We ran r²SCAN-D4/SMD//B3LYP-D4 on the aqueous-phase hydrolysis of the In-P linkage by H3O⁺ in the InCl2(H2O)-PH2 cluster representing InP (3 further explicit waters, etchant at 1 mol/L, hydrolysis) (remark: this method missed its lab check; includes the metal's uptake of water; the metal may hold too few waters) and found that its Gibbs energy of TS1 with respect to the separated reactants at 25 °C, step with 2 H transfers is 51.9 kJ mol⁻¹.

When HCl attack on an AlCl2(H2O)-NHAl(OH)2(H2O) cluster representing AlN with Al–N bond rupture in aqueous medium (3 further explicit waters, etchant at 1 mol/L, its parts already together, a path on which the metal first binds the new group) is calculated with PBE0-D3(BJ)/SMD//B3LYP-D4 (remark: this method missed its lab check; includes the metal's uptake of water; the metal may hold too few waters; forms with a further bridge, which can be much lower, were left out), the activation free energy from the separated reactants to the first transition state (Al–Cl bond formation) at 25 °C is 0.0 kJ mol⁻¹, the relative free energy of the pre-cleavage intermediate carrying a new non-aqua ligand on the metal (25 °C, sum of isolated reactants set to zero) is -3.6 kJ mol⁻¹, the free energy of the second transition state (Al–N bond breaking) relative to the isolated reactants at 25 °C is 48.4 kJ mol⁻¹ and the ΔG_PC relative to isolated reactants (T = 25 °C) is -60.1 kJ mol⁻¹.

When the Si(SiH3)2(OH)-H cluster (silicon model) with its Si-H bond oxidized by H2O2 and F⁻ in aqueous solution (3 further explicit waters, etchant at 1 mol/L, its parts already together, multistep oxidation) is calculated with PBE0-D3(BJ)/SMD//B3LYP-D4 (remark: this method missed its lab check; in ωB97M-V/SMD it lies below a neighboring minimum, so is no barrier from that side), the activation free energy ΔG‡ from the isolated reactants to TS1 at 25 °C (H transfer with formation of the Si-O bond) is 45.7 kJ mol⁻¹.

When the aqueous oxidation of the In-Sb bond of InCl2(H2O)-SbH2 (a cluster model of InSb) by H2O2 (3 further explicit waters, etchant at 1 mol/L, multistep oxidation) is calculated with ωB97M-V/C-PCM//B3LYP-D4 (remark: this method missed its lab check; includes the metal's uptake of water; the metal may hold too few waters), the free energy of TS1 with respect to the isolated reactants at 25 °C (In–O formation with 2 H transfers) is 60.2 kJ mol⁻¹, the relative free energy of the pre-cleavage intermediate carrying a new non-aqua ligand on the metal (25 °C, sum of isolated reactants set to zero) is 52.3 kJ mol⁻¹ and the G(TS2) − G(separated reactants) at 25 °C (TS2: Sb–O formation, In–Sb and O–O cleavage) is 112.3 kJ mol⁻¹.

We ran DLPNO-CCSD(T)/CBS//B3LYP-D4 plus ωB97M-V/SMD solvation on H3O⁺-mediated acidic hydrolysis of the Si-H bond of Si(SiH3)F2-H in water (model of silicon) (3 further explicit waters, etchant at 1 mol/L, associative path) (remark: this method missed its lab check; no saddle was found, so a constrained structure stands in for it; probably too high, as the hydronium must stay beside the bond) and found that its activation free energy from the separated reactants to the first transition state (Si–O bond formation) at 25 °C is 56.6 kJ mol⁻¹.

We ran ωB97M-V/SMD//B3LYP-D4 on Si-Si bond cleavage in Si(SiH3)F2-SiH3 (a cluster model of silicon) by OH⁻ in aqueous solution (1 further explicit water, etchant at 1 mol/L, associative path) (remark: this method missed its lab check; no saddle was found, so a constrained structure stands in for it; in ωB97M-V/SMD it lies below a neighboring minimum, so is no barrier from that side; with so few waters the separated reactants lie too high, so the etchant seems too reactive) and found that its activation free energy ΔG‡ from the isolated reactants to TS1 at 25 °C (H transfer with formation of the Si-O bond) is 26.5 kJ mol⁻¹.

We ran PBE0-D3(BJ)/SMD//B3LYP-D4 on aqueous OH⁻-mediated cleavage of Si-O in SiF3-OAl(OH)3⁻, a cluster mimicking Al silicate (3 further explicit waters, etchant at 1 mol/L, associative path) (remark: this method missed its lab check; in ωB97M-V/SMD it lies below a neighboring minimum, so is no barrier from that side; continuum solvation is poor at so high a charge; includes the metal's uptake of water; the metal may hold too few waters; forms with a further bridge, which can be much lower, were left out) and found that its activation free energy from the separated reactants to the first transition state (Si–O bond formation) at 25 °C is 46.2 kJ mol⁻¹, its G(TS2, 2 H transfers) − G(separated reactants) at 25 °C is 30.5 kJ mol⁻¹ and its Gibbs energy of the hydrogen-transfer transition state TS5 referenced to infinitely separated reactants at 25 °C is 21.2 kJ mol⁻¹.

When Si–Si oxidation by HO2⁻(aq) in silicon modeled as the Si(SiH3)(OH)2-SiH3 cluster (1 further explicit water, etchant at 1 mol/L, multistep oxidation) is calculated with PBE0-D3(BJ)/SMD//B3LYP-D4 (remark: this method missed its lab check; no saddle was found, so a constrained structure stands in for it; with so few waters the separated reactants lie too high, so the etchant seems too reactive), the activation free energy from the separated reactants to the first transition state (Si–O bond formation) at 25 °C is 15.4 kJ mol⁻¹.

We ran ωB97M-V/C-PCM//B3LYP-D4 on NH3-assisted water attack on BF2–OSi(OH)3 with B–O bond rupture in the aqueous phase (molecular model of borosilicate glass) (3 further explicit waters, etchant at 1 mol/L, associative path) (remark: this method missed its lab check; no saddle was found, so a constrained structure stands in for it; in ωB97M-V/SMD it lies below a neighboring minimum, so is no barrier from that side) and found that its free energy of TS1 with respect to the isolated reactants at 25 °C (B–O formation with 2 H transfers) is 9.3 kJ mol⁻¹.

We ran ωB97M-V/C-PCM//B3LYP-D4 on the aqueous cleavage of the In-O bond of In(OH)2(H2O)-OZn(OH)(H2O)2 (a cluster model of an oxide of In, Ga, Zn or Sn, such as IGZO or ITO) by HF with H3O⁺ (3 further explicit waters, etchant at 1 mol/L, its parts already together, a path on which the metal first binds the new group) (remark: this method missed its lab check; includes the metal's uptake of water; the metal may hold too few waters; forms with a further bridge, which can be much lower, were left out) and found that its activation free energy from the separated reactants to the first transition state (In–F bond formation) at 25 °C is -108.1 kJ mol⁻¹, its relative free energy of the pre-cleavage intermediate carrying a new non-aqua ligand on the metal (25 °C, sum of isolated reactants set to zero) is -158.3 kJ mol⁻¹, its G_rel of transition state 2 (H transfer and In–O bond rupture, 25 °C, zero at the isolated reactants) is -104.6 kJ mol⁻¹ and its ΔG_PC relative to isolated reactants (T = 25 °C) is -136.1 kJ mol⁻¹.

We ran PBE0-D3(BJ)/SMD//B3LYP-D4 on the aqueous oxidation of the Si-Si bond of Si(OSiH3)(SiH3)(OH)-SiH3 (a cluster model of silicon with oxygen) by peracetic acid (3 further explicit waters, etchant at 1 mol/L, multistep oxidation) (remark: this method missed its lab check; no saddle was found, so a constrained structure stands in for it) and found that its activation free energy from the separated reactants to the first transition state (Si–O bond formation) at 25 °C is 68.3 kJ mol⁻¹.

We ran r²SCAN-D4/SMD//B3LYP-D4 on H3PO4 attack on a Hf(OH)3-OHf(OH)3 cluster representing HfO2 with Hf–O bond rupture in aqueous medium (no further explicit waters, etchant at 1 mol/L, a path on which the metal first binds the new group) (remark: this method missed its lab check; in ωB97M-V/SMD it lies below a neighboring minimum, so is no barrier from that side; includes the metal's uptake of water; the metal may hold too few waters; forms with a further bridge, which can be much lower, were left out) and found that its activation free energy from the separated reactants to the first transition state (Hf–O bond formation) at 25 °C is -30.7 kJ mol⁻¹, its Gibbs free energy of the second transition state (H transfer) relative to the separated reactants at 25 °C is -42.4 kJ mol⁻¹ and its Gibbs free energy change at 25 °C from the isolated reactants to the third transition state (transfer of hydrogen) is -64.7 kJ mol⁻¹.